First-principles data

Calculations on triclinic Sn3Si4C3 in P1 with DFT-HSE06 yield a DOS within ~0.4 eV of E_F of 0.149 states/eV per atom. Calculations on Pb_Ag (12-fold site) in monoclinic YAg8Al4 in C2/m (1 in every 16 substituted) with DFT-r2SCAN yield a DOS within ~0.4 eV of E_F of 0.294 states/eV per atom. With TM, we obtain for Hg substituting for Ga (next to 2 Ca, 8 Ga and 2 Ir) in CaIrGa4 in Pmma (1 in 16) a DOS within ~0.4 eV of E_F of 0.305 states/eV per atom. With SOGGA, we obtain for cubic Ti3Te in Pm-3n a DOS within ~0.4 eV of E_F of 1.375 states/eV per atom. Calculations on Te_i[0] in tetragonal scandium monotelluride in P4/nmm (32-atom supercell) with HISS yield a DOS within ~0.4 eV of E_F of 0.471 states/eV per atom. With DFT-HSE06, we obtain for ZrNiCu4 in F-43m a DOS within ~0.4 eV of E_F of 0.319 states/eV per atom. Calculations on Vac_Ta[0] in monoclinic Ta2CrS6 in C2/m (36-atom supercell) with DFT-HSE06 (remark: doubtful: the average over energy may be far from the value at the Fermi level itself, and can even change the other way) yield a DOS within ~0.4 eV of E_F of 0.019 states/eV per atom. With DFT-PBEsol, we obtain for Zn_Al in tetragonal NiCu2Al in P4/mmm (doped with 25% zinc) a DOS within ~0.4 eV of E_F of 0.375 states/eV per atom. With TASK, we obtain for Zr_Ti (site 4 of 4) in tetragonal Hf3Ti4N7 in I4mm (doped with 12.5% zirconium) a DOS within ~0.4 eV of E_F of 0.369 states/eV per atom. Calculations on C_O (next to 1 Cu) in orthorhombic distrontium cuprate in Immm (1 in every 15 substituted) with DFT-HSE06 yield a DOS within ~0.4 eV of E_F of 0.130 states/eV per atom. Calculations on Se_P in tetragonal UPTe in I4/mmm (1 in every 10 substituted) with BEEF-vdW yield a DOS within ~0.4 eV of E_F of 1.704 states/eV per atom, a DOS spin polarization near E_F of 76.12 %, a total spin magnetic moment of the cell of 18.73 Bohr magnetons and a max. atomic spin moment m_s of 1.955 Bohr magnetons. With DFT-HSE06, we obtain for Va_Ga[0] in monoclinic NbV2Ga2 in C2/m (30-atom supercell) a DOS within ~0.4 eV of E_F of 0.482 states/eV per atom. Calculations on Ga_Si (next to 4 Ni and 6 V) in trigonal VNiSi in P3m1 (1 in every 12 substituted) with N12 yield a DOS within ~0.4 eV of E_F of 0.788 states/eV per atom, a DOS spin polarization near E_F of -0.66 %, a total spin magnetic moment of the cell of 1.798 Bohr magnetons and a max. atomic spin moment m_s of 0.269 Bohr magnetons. Calculations on CsCl-type VRu with WC yield a DOS within ~0.4 eV of E_F of 1.687 states/eV per atom. Calculations on Fe_In (6-fold site) in trigonal Pt2In3 in P-3m1 (doped with 5.56% iron) with DFT-r2SCAN yield a DOS within ~0.4 eV of E_F of 0.266 states/eV per atom, a DOS spin polarization near E_F of -13.86 %, a total spin magnetic moment of the cell of 3.695 Bohr magnetons and a max. atomic spin moment m_s of 3.447 Bohr magnetons. With BEEF-vdW, we obtain for monoclinic Y3Pd4Ga4 in C2/m a DOS within ~0.4 eV of E_F of 0.563 states/eV per atom. With HSE12s, we obtain for HfTe3 in P-1 a DOS within ~0.4 eV of E_F of 0.255 states/eV per atom. With vdW-DF-cx, we obtain for Fe_Ir in monoclinic SrCa2LaIr in P2/m (1 in every 6 substituted) a DOS within ~0.4 eV of E_F of 0.798 states/eV per atom, a DOS spin polarization near E_F of -12.01 % and a max. atomic spin moment m_s of 2.243 Bohr magnetons. With DFT-PBEsol, we obtain for MgMnRh2 in P4/mmm a DOS within ~0.4 eV of E_F of 0.651 states/eV per atom and a max. atomic spin moment m_s of 3.388 Bohr magnetons. With DFT-r2SCAN, we obtain for a neutral Pt-on-Ge antisite (next to 2 Pt and 4 W) in WPt2Ge3 in Pmc21 (24-atom cell) a DOS within ~0.4 eV of E_F of 0.355 states/eV per atom. With DFT-HSE06, we obtain for hexagonal Ba3Sr3Ca in P6_3/m a DOS within ~0.4 eV of E_F of 1.219 states/eV per atom. With r2SCAN+SOC, we obtain for Pb_Mg (12-fold site) in tetragonal magnesium germanide in P4/nmm (1 in every 16 substituted) a DOS within ~0.4 eV of E_F of 0.239 states/eV per atom. With r2SCAN+rVV10, we obtain for Vac_O[0] in orthorhombic lead palladium oxide in Imma (32-atom supercell) (remark: doubtful: the average over energy may be far from the value at the Fermi level itself, and can even change the other way) a DOS within ~0.4 eV of E_F of 0.102 states/eV per atom. Calculations on Ag substituting for Au in ZrPd9Au2 in P4/mmm (1 in 4) with DFT-r2SCAN yield a DOS within ~0.4 eV of E_F of 0.786 states/eV per atom.